crystal & symmetry & case & functional & work function [eV] \\
\hline
NbWS4 & - & ultrathin sheet & GGA-PBEsol & 5.99 \\
NbN (niobium nitride) & - & (10-10)-oriented slab, approx. thickness 10 Å, Ta instead of the outermost Nb & RPBE & 3.91 \\
HfZrSe2Te2 & #6 & ultrathin sheet, 1L nanosheet & PBE+D3(BJ) & 4.81 \\
AuCu3-type YSn3 & Pm-3m & (111) surface, 5.4 Å film & PW91 & 3.99 \\
FeS (iron(II) sulfide) & - & ultrathin sheet & GGA-PBE & 4.81 \\
ZrCoH3 (zirconium cobalt hydride) & #63 & (010)-oriented surface, film thickness 5.1 Å & GGA-PBEsol & 4.89 \\
Mo3NbV2S12 & - & ultrathin sheet & GGA-PBE & 5.99 \\
PtSn4-type IrSn4(110) surface & - & film thickness 5.6 Å & GGA-PBE & 4.26 \\